We ran TASK on HfZr2SiO8 [P-4m2, tetragonal] and found that its calculated band-gap energy is 3.37 eV. We ran HSE06 hybrid DFT on a 2D sheet of H2MnO2 (isotropic in-plane strain of -1%) and found that its calculated band-gap energy is 1.74 eV.